Task: estimate the r2SCAN meta-GGA result for VNiNa$_{2}$O$_{4}$ in No. 74.
Answer: largest spin moment on one atom 1.630 μB

Task: estimate the SevenNet-0 (machine-learned potential) result for HfTi$_{2}$SrO$_{6}$ in No. 123.
Answer: volume 11.8 Å³ per atom

Q: What does GW (G0W0@PBE) give for Pb$_{3}$SnO$_{4}$ in No. 107 (+1.2% (001) biaxial strain)?
A: The theoretical band gap is 1.43 eV.

Task: estimate the optB88-vdW result for Hf2CSi in Pmmn (at 3 GPa).
Answer: theoretical band gap 0.00 eV

Task: estimate the DFT (PBEsol) result for Sn$_{2}$Ag$_{3}$Ni$_{3}$ in No. 6.
Answer: mean distance from the Ni site to its 12 nearest neighbours 2.776 Å

Q: What does HSE06@PBE give for ordered In$_{0.5}$Ga$_{0.25}$Al$_{0.25}$As$_{0.5}$P$_{0.5}$ in No. 25 (shear strain of +4.5% between the [100] and [010] directions)?
A: The theoretical smallest direct gap is 1.543 eV.

Q: What does DFT (PBE) give for Ni$_{5}$CuFe$_{2}$ in No. 47?
A: The magnetic moment is 1.11 μB per atom.

Task: estimate the r2SCAN meta-GGA result for W$_{2}$TaN$_{3}$ in No. 139.
Answer: density of states within about 0.2 eV of the Fermi level 0.512 states/eV per atom

Task: estimate the PET-OMAD-S+D3(BJ) (machine-learned potential) result for ordered WS$_{0.75}$Se$_{1.25}$ in No. 156 (ordered P3m1 structure with 30% unlike-atom pairs).
Answer: volume 17.9 Å³ per atom

Task: estimate the revPBE result for Ni$_{6}$GeSi$_{5}$ in No. 25.
Answer: density of states within about 0.4 eV of the Fermi level 0.282 states/eV per atom

Task: estimate the DFT (PBE) result for Ni$_{3}$Hf$_{4}$As$_{6}$P$_{2}$ in No. 115.
Answer: lattice constant a 3.748 Å and lattice constant c 17.56 Å

Task: estimate the rSCAN result for a sheet of AsSbSeTe2 (remark: doubtful).
Answer: ionization energy 4.90 eV

Q: What does DFT (PBE) give for a nanosheet of ordered Hf$_{0.5}$Zr$_{0.5}$Si$_{0.5}$Ge$_{0.5}$Te$_{4}$?
A: The theoretical band gap is 0.74 eV.

Q: What does r2SCAN meta-GGA give for GeTiO4 in P312 (+0.5% biaxial strain in the (0001) plane)?
A: The energy relative to the unstrained cell is -0.076 meV/atom and the mean in-plane stress, positive in tension is 0.132 GPa.

Q: What does DFT (PBE) give for La4Fe5As8 in Amm2?
A: The formation energy is -0.72 eV per atom.

Task: estimate the MACE-MPA-0 (machine-learned potential) result for LaLuO3 in P3m1 (+1% biaxial strain in the (0001) plane).
Answer: volume 14.7 Å³ per atom

Task: estimate the HSE06@PBE result for lithium nitrate in No. 167 (+1.5% strain applied along the [11-20] axis).
Answer: theoretical band gap 5.22 eV

Task: estimate the DFT-LDA result for ZrGeTe4 in Cmc21 (remark: doubtful: the gap is so narrow that the bands may be crossed or inverted).
Answer: theoretical smallest direct gap 0.070 eV

Q: What does MACE-MPA-0 (machine-learned potential) give for Mg2CdZn3S6 in P3m1?
A: The shear modulus (Hill average) is 23.20 GPa, the Young's modulus (Hill average) is 61.64 GPa, the elastic constant C11 is 92.09 GPa, the elastic constant C12 is 46.94 GPa, the elastic constant C13 is 38.54 GPa and the elastic constant C33 is 107.6 GPa.

Task: estimate the PBE+U result for AlFeY$_{2}$O$_{6}$ in No. 225 (pressurized to 20 GPa).
Answer: theoretical band gap 1.75 eV

Task: estimate the DFT (PBE) result for AlPdTiAs in No. 31 (uniaxial strain ∥ [010]: +1.6%, transverse dimensions constant).
Answer: density of states within about 0.2 eV of the Fermi level 0.652 states/eV per atom, energy relative to the unstrained cell 1.944 meV/atom and uniaxial stress, positive in tension 2.373 GPa

Q: What does rev-vdW-DF2 give for CuGeAl$_{2}$S$_{5}$ in No. 156?
A: The density is 3.684 g/cm³, the mean distance to the nearest neighbour is 2.418 Å, the lattice constant a is 3.528 Å, the lattice constant c is 14.65 Å and the mean distance from the S site to its first shell of neighbours is 2.507 Å.

Q: What does r²SCAN+rVV10 give for a sheet of BiSbTe3?
A: The theoretical band gap is 1.05 eV.

Q: What does DFT (PBEsol) give for ordered Mg$_{0.2}$Zn$_{0.8}$S$_{0.8}$Se$_{0.2}$ in No. 160 (+1.5% strain applied along the [1-100] axis)?
A: The volume is 21.1 Å³ per atom.